Computed values

tetragonal N8Si5Zr (I-4), (001)-plane biaxial strain: +1.5% by GFN1-xTB (tight binding) -> me* 4.53 m_e
rhombohedral BrCl4Na5 (R-3m), (0001)-plane biaxial strain: +2.4% by DFT-PBEsol -> me* 0.37 m_e